Calculated properties

* AuGaO2 [P63/mmc]: DFT-HSE06 theoretical VBM–CBM gap 1.08 eV